Computed values

Formula; Space group; Functional; Magnetization M [μB per atom]
Pb2ThO4; I4/mmm; r²SCAN; 0.00